We ran DFT-r2SCAN on Cs2UTe3O12 (space group R-3m) and found that its number of electrons in occupied 5s states per Te atom is 0.8, its Te 5s-band center vs. E_F (occupied states) is -11.12 eV, its number of electrons in occupied 5p states per Te atom is 1.2, its Te 5p-band center vs. E_F (occupied states) is -7.76 eV, its number of electrons in occupied 2p states per O atom is 4.8 and its O 2p-band center vs. E_F (occupied states) is -4.53 eV.

When monoclinic Ra2N2I (space group C2/c) is calculated with r2SCAN+rVV10, the number of electrons in occupied 2p states per N atom is 3.7, the N 2p-band center vs. E_F (occupied states) is -4.43 eV, the number of electrons in occupied 5p states per I atom is 5.6 and the I 5p-band center vs. E_F (occupied states) is -4.39 eV.

When hexagonal LaCuAgZn3 (space group P-6m2) is calculated with DFT-r2SCAN, the number of electrons in occupied 5d states per La atom is 2.9, the La 5d-band center vs. E_F (occupied states) is -2.00 eV, the number of electrons in occupied 4f states per La atom is 0.2, the La 4f-band center vs. E_F (occupied states) is -1.99 eV, the number of electrons in occupied 3d states per Cu atom is 9.8 and the Cu 3d-band center vs. E_F (occupied states) is -3.09 eV.

We ran DFT-r2SCAN on tetragonal Sc5AgIn4 (space group P4/mmm) and found that its number of electrons in occupied 5p states per In atom is 2.5 and its In 5p-band center vs. E_F (occupied states) is -2.54 eV.

When orthorhombic Rh2In2Ga (space group Immm) is calculated with DFT-r2SCAN, the number of electrons in occupied 4d states per Rh atom is 8.4, the Rh 4d-band center vs. E_F (occupied states) is -2.61 eV, the number of electrons in occupied 5s states per In atom is 1.0, the In 5s-band center vs. E_F (occupied states) is -5.95 eV, the number of electrons in occupied 5p states per In atom is 1.9 and the In 5p-band center vs. E_F (occupied states) is -3.61 eV.

We ran DFT-r2SCAN on tetragonal YIr2Ga2 (space group I4/mmm) and found that its number of electrons in occupied 4d states per Y atom is 1.8, its Y 4d-band center vs. E_F (occupied states) is -3.09 eV, its number of electrons in occupied 5d states per Ir atom is 8.1, its Ir 5d-band center vs. E_F (occupied states) is -2.91 eV, its number of electrons in occupied 4s states per Ga atom is 1.1 and its Ga 4s-band center vs. E_F (occupied states) is -7.28 eV.

We ran r2SCAN+U on monoclinic Tl4CePu3O12 (space group C2/m) and found that its number of electrons in occupied 2p states per O atom is 4.6 and its barycentre of the filled part of the O 2p band referenced to the valence band edge E_v is -2.35 eV.

When monoclinic MgTi2Pd8 (space group C2/m) is calculated with DFT-r2SCAN, the number of electrons in occupied 3d states per Ti atom is 2.7, the Ti 3d-band center vs. E_F (occupied states) is -2.64 eV, the number of electrons in occupied 4d states per Pd atom is 9.3 and the Pd 4d-band center vs. E_F (occupied states) is -3.17 eV.

We ran r2SCAN+rVV10 on monoclinic Na3La2PaSe6 (space group C2/m) and found that its number of electrons in occupied 4p states per Se atom is 4.7 and its Se 4p-band center vs. E_F (occupied states) is -3.86 eV.

When Zr3Ir2Zn3 (space group P-62m) is calculated with DFT-r2SCAN, the number of electrons in occupied 4d states per Zr atom is 3.3, the Zr 4d-band center vs. E_F (occupied states) is -2.65 eV, the number of electrons in occupied 5d states per Ir atom is 8.1, the Ir 5d-band center vs. E_F (occupied states) is -3.32 eV, the number of electrons in occupied 3d states per Zn atom is 10 and the Zn 3d-band center vs. E_F (occupied states) is -7.30 eV.

When hexagonal HfZn5 (space group P-62m) is calculated with DFT-r2SCAN, the number of electrons in occupied 5d states per Hf atom is 3.8, the Hf 5d-band center vs. E_F (occupied states) is -2.13 eV, the number of electrons in occupied 3d states per Zn atom is 10 and the Zn 3d-band center vs. E_F (occupied states) is -7.99 eV.

We ran r2SCAN+U on TlBa2Cu2AmO7 (space group Pmm2) and found that its number of electrons in occupied 3d states per Cu atom is 9.3, its Cu 3d-band center vs. E_F (occupied states) is -4.70 eV, its number of electrons in occupied 6d states per Am atom is 1.2, its Am 6d-band center vs. E_F (occupied states) is -4.63 eV, its number of electrons in occupied 5f states per Am atom is 6.2 and its Am 5f-band center vs. E_F (occupied states) is -0.80 eV.

We ran DFT-r2SCAN on monoclinic KCdB3O6 (space group C2/c) and found that its number of electrons in occupied 2p states per O atom is 5.0 and its barycentre of the filled part of the O 2p band referenced to the valence band edge E_v is -2.87 eV.

We ran DFT-r2SCAN on monoclinic europium oxysulfate (space group C2/c) and found that its number of electrons in occupied 5d states per Eu atom is 1.1, its Eu 5d-band center vs. E_F (occupied states) is -3.15 eV, its number of electrons in occupied 4f states per Eu atom is 6.2, its Eu 4f-band center vs. E_F (occupied states) is -1.18 eV, its number of electrons in occupied 3p states per S atom is 1.2 and its S 3p-band center vs. E_F (occupied states) is -7.51 eV.

We ran DFT-r2SCAN on hexagonal ScMnGa (space group P6_3/mmc) and found that its number of electrons in occupied 3d states per Sc atom is 1.9, its Sc 3d-band center vs. E_F (occupied states) is -1.68 eV, its number of electrons in occupied 3d states per Mn atom is 5.5, its Mn 3d-band center vs. E_F (occupied states) is -3.10 eV, its number of electrons in occupied 4s states per Ga atom is 1.3 and its Ga 4s-band center vs. E_F (occupied states) is -6.65 eV.

We ran DFT-r2SCAN on trigonal Li3Pd4Ga2 (space group P-3m1) and found that its number of electrons in occupied 4d states per Pd atom is 9.4, its Pd 4d-band center vs. E_F (occupied states) is -3.17 eV, its number of electrons in occupied 4s states per Ga atom is 1.2, its Ga 4s-band center vs. E_F (occupied states) is -6.87 eV, its number of electrons in occupied 4p states per Ga atom is 2.3 and its Ga 4p-band center vs. E_F (occupied states) is -3.26 eV.